Computed values

We ran r2SCAN-D4//ωB97X-D3(BJ) on SnF2(OH)2 → SnF(OH)2 + F (gas phase) (remark: not checked against measurements) and found that its bond dissociation energy (BDE) at 0 K is 4.61 eV.
We ran B2GP-PLYP-D3(BJ)//ωB97X-D3(BJ) on the gas-phase dissociation c-C6H12 → C6H11 (SMILES [CH]1CCCCC1) + H (parent molecule: cyclohexane) (remark: not checked against measurements) and found that its bond dissociation energy (BDE) at 0 K is 4.09 eV.